Compound	Space group	Theory	B0 [GPa]
GaScTeO6	P321	r2SCAN+rVV10	187
Ag10Te	Cmcm	r2SCAN+rVV10	93
LiGdSi2N4	I-4	r2SCAN meta-GGA	145
Bi2NaOS2Cl	P4/nmm	r2SCAN+rVV10	58
Bi2Po	P21/m	r2SCAN+rVV10	25
GaCuCs2As2	P42/m	r2SCAN+rVV10	25
B6AsP5	C222	r2SCAN meta-GGA	165
Pb4Pt3Ir	P21/m	r2SCAN meta-GGA	118
Ta6Ni16Ge3Si4	I4/mmm	r2SCAN meta-GGA	240
LuScPd	P-62m	r2SCAN meta-GGA	84
Co2Fe3Th	P6/mmm	r2SCAN meta-GGA	141
Ba5In3HfTa3O18	P-1	r2SCAN meta-GGA	165